crystal; symmetry; functional; remark; magnetization M [μ_B/atom]
ordered AuIn₀.₅Ga₁.₅; P-4m2; r²SCAN; -; 0.0
Na4SnGeBr2Cl6; Cm; r²SCAN+rVV10; -; 0.0
VMnAgO₅; Pbam; r²SCAN+U; -; 0.0
PbV4O12; Pbcn; r²SCAN; -; 0.0
InGaS2; P63mc; r²SCAN+rVV10; -; 0.0
W₃TaLiSi₈N₁₆; R3m; r²SCAN; -; 0.0
Cd₂Mg₂SeS₃; R3m; r²SCAN; -; 0.0
ordered Ga₀.₂Al₀.₈As; Cmc2₁; HSE06; -; 0.0
ScLuO₃; P6₃cm; r²SCAN; -; 0.0
Ta₄Cu₂O₁₁; C2/c; PBEsol; -; 0.0
elpasolite LaNaCs₂F₆; Fm-3m; r²SCAN; -; 0.0
BeKP; Pnma; r²SCAN+rVV10; -; 0.0
corundum-type V₂O₃; R-3c; r²SCAN; the magnetic order is undecided; 0.0
In₂Zr₄N; I4₁/amd; r²SCAN; -; 0.0
CaSe₂; Pa-3; r²SCAN; -; 0.0
Hf₂BaN₃; P-3m1; r²SCAN; -; 0.0
Cu₂PdNiLi₄H₁₂; R-3m; r²SCAN; -; 0.0
MgCsH₃; P6₃/mmc; r²SCANh; -; 0.0
SnSrF₄; P4/nmm; r²SCAN; -; 0.0
LiO2; R-3m; r²SCAN; the magnetic order is undecided; 0.0
Cs₂GeICl₃; Pnma; r²SCAN+rVV10; -; 0.0
Nb₂Zr₃Sb₃; P6₃/mcm; r²SCAN; -; 0.0
K3Sr2P; R-3m; r²SCAN; -; 0.0
InCdMg₅NaO₈; Immm; r²SCAN; -; 0.0
PrNa₂IO₆; P2₁/c; r²SCAN; 4f moments left out; 0.0
Be₄HgTe₅; I-4m2; r²SCAN+rVV10; -; 0.0
ReSiB₃As₄; P3m1; r²SCAN; -; 0.0
In₇Ge₂P₇; R3m; r²SCAN+rVV10; -; 0.0
Mg₂Sb₂Te₅; P-3m1; rev-vdW-DF2; -; 0.0
BeReWTa; F-43m; r²SCAN; -; 0.0
TiScB₄; Pmmm; r²SCAN; -; 0.0
GaTeBr; Pnma; HSE06+D3; -; 0.0